DFT results

Within r²SCAN + SOC, electrons in the conduction band of α-RuP₄ (remark: The undoped crystal's own electrons and holes change the coefficient by 10 μV/K or more up to 10¹⁹ per cm³ at 900 K, and the second set's often at heavier doping and lower temperature too. Those values hang on the gap, and on giving electrons and holes the same relaxation time. r2SCAN usually makes a gap too narrow. HSE06 gives these bands a gap of 1.49 eV) is found to have a Seebeck coefficient (1e+18 cm⁻³ doping, 300 K) of -646 μV/K, a Seebeck coefficient (1e+19 cm⁻³ doping, 300 K) of -448 μV/K, a Seebeck coefficient (1e+20 cm⁻³ doping, 300 K) of -255 μV/K and a Seebeck coefficient (1e+21 cm⁻³ doping, 300 K) of -99 μV/K.

Within HSE06 + SOC, positive charge carriers (holes) in BiRhS in P2₁3 is found to have a Seebeck coefficient (1e+18 cm⁻³ doping, 300 K) of 521 μV/K, a Seebeck coefficient (1e+19 cm⁻³ doping, 300 K) of 325 μV/K, a Seebeck coefficient (1e+20 cm⁻³ doping, 300 K) of 145 μV/K and a Seebeck coefficient (1e+21 cm⁻³ doping, 300 K) of 45 μV/K.

Positive charge carriers (holes) in LiHF₂ in R-3m was studied in r²SCAN + SOC (remark: The holes are so heavy that they may hop rather than move in bands, which the calculation assumes), where its Seebeck coefficient (1e+18 cm⁻³ doping, 300 K) equals 810 μV/K, its Seebeck coefficient (1e+19 cm⁻³ doping, 300 K) equals 612 μV/K, its Seebeck coefficient (1e+20 cm⁻³ doping, 300 K) equals 415 μV/K and its Seebeck coefficient (1e+21 cm⁻³ doping, 300 K) equals 225 μV/K.

Positive charge carriers (holes) in La₂Pt₂O₇ in Fd-3m was studied in r²SCAN + SOC (remark: The undoped crystal's own electrons and holes change the coefficient by 10 μV/K or more up to 10¹⁹ per cm³ at 900 K, and the second set's often at heavier doping and lower temperature too. Those values, of which some even have their sign reversed, hang on the gap, and on giving electrons and holes the same relaxation time. r2SCAN usually makes a gap too narrow. HSE06 gives these bands a gap of 2.43 eV; The holes are so heavy that they may hop rather than move in bands, which the calculation assumes), where its Seebeck coefficient (1e+18 cm⁻³ doping, 300 K) equals 804 μV/K, its Seebeck coefficient (1e+19 cm⁻³ doping, 300 K) equals 605 μV/K, its Seebeck coefficient (1e+20 cm⁻³ doping, 300 K) equals 407 μV/K and its Seebeck coefficient (1e+21 cm⁻³ doping, 300 K) equals 211 μV/K.

Within r²SCAN + SOC, positive charge carriers (holes) in ZnBeTe₂ in Pmn2₁ is found to have a Seebeck coefficient (1e+18 cm⁻³ doping, 300 K) of 403 μV/K, a Seebeck coefficient (1e+19 cm⁻³ doping, 300 K) of 223 μV/K, a Seebeck coefficient (1e+20 cm⁻³ doping, 300 K) of 98 μV/K and a Seebeck coefficient (1e+21 cm⁻³ doping, 300 K) of 26 μV/K.

Within HSE06 + SOC, positive charge carriers (holes) in BaMg₂Hf₂O₇ in I4/mmm is found to have a Seebeck coefficient (1e+18 cm⁻³ doping, 300 K) of 649 μV/K, a Seebeck coefficient (1e+19 cm⁻³ doping, 300 K) of 451 μV/K, a Seebeck coefficient (1e+20 cm⁻³ doping, 300 K) of 256 μV/K and a Seebeck coefficient (1e+21 cm⁻³ doping, 300 K) of 79 μV/K.

Electrons in Tl3TaS4 in I-43m was studied in r²SCAN + SOC, where its Seebeck coefficient (1e+18 cm⁻³ doping, 300 K) equals -497 μV/K, its Seebeck coefficient (1e+19 cm⁻³ doping, 300 K) equals -301 μV/K, its Seebeck coefficient (1e+20 cm⁻³ doping, 300 K) equals -128 μV/K and its Seebeck coefficient (1e+21 cm⁻³ doping, 300 K) equals -51 μV/K.

Holes in YAgTe2 in P-421m was studied in r²SCAN + SOC (remark: The undoped crystal's own electrons and holes change the coefficient by 10 μV/K or more up to 10¹⁸ per cm³ at 900 K, and the second set's often at heavier doping and lower temperature too. Those values hang on the gap, and on giving electrons and holes the same relaxation time. r2SCAN usually makes a gap too narrow. HSE06 gives these bands a gap of 1.38 eV), where its Seebeck coefficient (1e+18 cm⁻³ doping, 300 K) equals 433 μV/K, its Seebeck coefficient (1e+19 cm⁻³ doping, 300 K) equals 248 μV/K, its Seebeck coefficient (1e+20 cm⁻³ doping, 300 K) equals 104 μV/K and its Seebeck coefficient (1e+21 cm⁻³ doping, 300 K) equals 37 μV/K.